Calculated properties

β-silicon carbide / PET-OMAD-S (machine-learned potential) / energy relative to the R3m phase: -2.13 meV atom⁻¹